DFT results

Crystal	Symmetry	Functional	Largest atomic moment [μB]	Magnetisation [T]	Lead of parallel spins over the best other order [meV per magnetic atom]
CaCoF5	C2/c	r2SCAN+U	3.11	0.00	-30